## CsAlSbCl7 (P3m1, trigonal)
PBE results
density: 2.30 g/cm³
energy above competing phases: 29 meV/atom
cohesive energy: 3.14 eV/atom

## CaZn2In (Pmma)
r2SCAN results
density: 5.68 g/cm³
energy above competing phases: 32 meV/atom
cohesive energy: 2.22 eV/atom
states at Fermi level: 0.33 per eV per atom

## CrRh (Pmma, orthorhombic)
r2SCAN results
density: 9.53 g/cm³
energy above competing phases: -56 meV/atom
cohesive energy: 4.62 eV/atom
states at Fermi level: 0.85 per eV per atom

## Rb2K2IrO4 (C2/m, monoclinic)
r2SCAN results
density: 4.67 g/cm³
energy above competing phases: -2 meV/atom
cohesive energy: 3.78 eV/atom

## KSrH3 (P4/nmm, tetragonal)
PBE results
density: 2.38 g/cm³
energy above competing phases: 50 meV/atom
cohesive energy: 2.21 eV/atom

## K2Ag2F9 (Cm, monoclinic)
r2SCAN results
density: 3.66 g/cm³
energy above competing phases: 58 meV/atom
cohesive energy: 2.92 eV/atom

## BeSiF6 (Imm2)
r2SCAN results
density: 2.77 g/cm³
cohesive energy: 5.05 eV/atom

## FeO (C2/c)
r2SCAN+U results
density: 5.66 g/cm³
energy above competing phases: 92 meV/atom
experimental value: FeO (B1, Fm-3m): density 5.745 g/cm³

## ScVIr2 (I4/mmm, tetragonal)
PBE results
density: 12.86 g/cm³
energy above competing phases: 234 meV/atom
cohesive energy: 6.58 eV/atom
states at Fermi level: 1.06 per eV per atom

## perovskite LaErO3
PBE results
density: 7.74 g/cm³
energy above competing phases: 26 meV/atom

## Cs2Zn3Al3P6 (R32, rhombohedral)
r2SCAN results
density: 3.83 g/cm³
energy above competing phases: 18 meV/atom
cohesive energy: 3.22 eV/atom
states at Fermi level: 0.29 per eV per atom

## Mn2TeO6 (P312, trigonal)
r2SCAN results
density: 5.55 g/cm³
energy above competing phases: 57 meV/atom
cohesive energy: 4.51 eV/atom
experimental value: Mn2TeO6 (trirutile, P42/mnm): density 5.72 g/cm³ (powder, X-ray density)

## Sm2O2Te (I4/mmm, tetragonal)
PBE results
density: 7.38 g/cm³
energy above competing phases: -132 meV/atom

## Rh8IrAg3Zn12 (Cmmm)
r2SCAN results
density: 10.67 g/cm³
energy above competing phases: -3 meV/atom
cohesive energy: 3.59 eV/atom
states at Fermi level: 0.26 per eV per atom

## quaternary Heusler MnFeCoGa (F-43m)
r2SCAN results
density: 8.19 g/cm³
energy above competing phases: 156 meV/atom
cohesive energy: 3.94 eV/atom
states at Fermi level: 0.44 per eV per atom

## PdTeS (Pc, monoclinic)
r2SCAN+rVV10 results
density: 6.39 g/cm³
energy above competing phases: 51 meV/atom
cohesive energy: 3.64 eV/atom

## BaGe2 (barium digermanide) (Imma, orthorhombic)
r2SCAN results
density: 5.51 g/cm³
cohesive energy: 3.82 eV/atom
states at Fermi level: 0.431 per eV per atom
experimental value: BaGe2 (orthorhombic BaSi2 type, Pnma): density 5.14 g/cm³

## BaZn2Sb2 (P-3m1), no spin
r2SCAN results
density: 5.84 g/cm³
cohesive energy: 2.64 eV/atom
states at Fermi level: 0.02 per eV per atom

## smithsonite (zinc carbonate) (R-3c, rhombohedral)
r2SCAN results
density: 4.46 g/cm³
energy above competing phases: -99 meV/atom
experimental value: density 4.4 g/cm³ (smithsonite)

## KCoP (P4/nmm, tetragonal)
r2SCAN results
density: 2.90 g/cm³
energy above competing phases: -10 meV/atom
cohesive energy: 3.48 eV/atom
states at Fermi level: 0.49 per eV per atom

## K4Na2S3 (Ama2, orthorhombic)
r2SCAN+rVV10 results
density: 2.10 g/cm³
energy above competing phases: 30 meV/atom
cohesive energy: 2.95 eV/atom

## RbAuSe (Pmma, orthorhombic)
r2SCAN results
density: 5.75 g/cm³
energy above competing phases: 18 meV/atom
cohesive energy: 3.07 eV/atom

## Li5Be2N3 (P-1)
r2SCAN results
density: 1.74 g/cm³
energy above competing phases: 62 meV/atom
cohesive energy: 3.71 eV/atom

## Na3LaBr6 (C2, monoclinic)
r2SCAN+rVV10 results
density: 3.62 g/cm³
energy above competing phases: 52 meV/atom
cohesive energy: 3.60 eV/atom

## Na2CdGeSe4 (I-42m, tetragonal)
r2SCAN+rVV10 results
density: 4.01 g/cm³
energy above competing phases: 70 meV/atom
cohesive energy: 3.09 eV/atom

## KLiMnTe2 (I-4m2)
r2SCAN results
density: 3.98 g/cm³
energy above competing phases: -10 meV/atom
cohesive energy: 3.09 eV/atom

## NaCo5O8 (F-43m, cubic)
PBE results
density: 5.35 g/cm³
energy above competing phases: 51 meV/atom
cohesive energy: 4.74 eV/atom
states at Fermi level: 0.80 per eV per atom

## BaAg3Al2 (P6/mmm, hexagonal)
r2SCAN results
density: 6.52 g/cm³
energy above competing phases: 110 meV/atom
cohesive energy: 3.15 eV/atom
states at Fermi level: 0.59 per eV per atom

## BaSr3Co4O12 (P-1, triclinic)
r2SCAN+U results
density: 5.87 g/cm³
energy above competing phases: 77 meV/atom
states at Fermi level: 0.29 per eV per atom

## KMnF4 (potassium tetrafluoromanganate(III)) (R-3, rhombohedral)
r2SCAN results
density: 3.12 g/cm³
energy above competing phases: 28 meV/atom
cohesive energy: 4.23 eV/atom

## MgIn3 (Pmmn, orthorhombic)
PBE results
density: 5.94 g/cm³
energy above competing phases: 18 meV/atom
cohesive energy: 2.14 eV/atom
states at Fermi level: 0.49 per eV per atom

## BaV(BO3)2 (R-3, rhombohedral)
r2SCAN results
density: 4.31 g/cm³
energy above competing phases: 46 meV/atom
cohesive energy: 6.43 eV/atom